First-principles data

formula  space group  case  theory  result
orthorhombic Ag₂F₅Li₃  Immm, No. 71  +1.6% biaxial strain parallel to (001)  DFT (PBEsol)  longest distance from Ag to its first shell of neighbours 2.579 Å; strain normal to the (001) plane -1.250 %
orthorhombic Ag₆InSn  Pmm2, No. 25  +1.5% biaxial strain parallel to (100)  r2SCAN meta-GGA  longest distance from Ag to its first shell of neighbours 3.121 Å
orthorhombic AgAu₂  Cmcm, No. 63  -0.5% biaxial strain parallel to (001)  DFT (PBE)  longest distance from Ag to its first shell of neighbours 2.948 Å; strain normal to the (001) plane 0.721 %
orthorhombic AgRb₂Sb  Cmcm, No. 63  +1.6% biaxial strain parallel to (100)  DFT (PBEsol)  longest distance from Ag to its first shell of neighbours 2.684 Å; strain normal to the (100) plane -0.646 %
Ag2O3  Fdd2  -1.5% uniaxial strain along [001]  DFT (PBEsol)  longest distance from Ag to its first shell of neighbours 2.037 Å; mean transverse strain 0.438 %
LiAgP2S6  C2  -1.5% biaxial strain in the (010) plane  DFT (PBEsol)  longest distance from Ag to its first shell of neighbours 2.590 Å; strain normal to the (010) plane 1.641 %
orthorhombic AgMn₃Ni₂P₃  Amm2, No. 38  -  DFT (PBEsol)  longest distance from Ag to its first shell of neighbours 2.823 Å
orthorhombic AgMo  Cmmm, No. 65  -  DFT (PBEsol)  longest distance from Ag to its first shell of neighbours 3.412 Å
orthorhombic AgNbO₃ (silver niobate)  Cmcm, No. 63  ε_[001] = -1%, uniaxial  DFT (PBEsol)  longest distance from Ag to its first shell of neighbours 2.933 Å; mean transverse strain 0.256 %
orthorhombic Ag₂Se (silver selenide)  P2₁2₁2₁, No. 19  +0.75% biaxial strain parallel to (001)  r2SCAN meta-GGA  longest distance from Ag to its first shell of neighbours 3.449 Å; strain normal to the (001) plane -1.279 %
orthorhombic Ag₃In₃SbSn  Pmm2, No. 25  ε_[010] = +1.2%, uniaxial  DFT (PBEsol)  longest distance from Ag to its first shell of neighbours 3.145 Å; mean transverse strain -0.404 %
orthorhombic Ag₃Cu₃Sn₂  Pmm2, No. 25  +1% biaxial strain parallel to (001)  DFT (PBEsol)  longest distance from Ag to its first shell of neighbours 3.041 Å; strain normal to the (001) plane -1.415 %